Computed values

nickel(II) metavanadate (C2/m) (element: Li) was studied in r2SCAN+U, where its capacity on filling it with Li equals 198 mAh/g.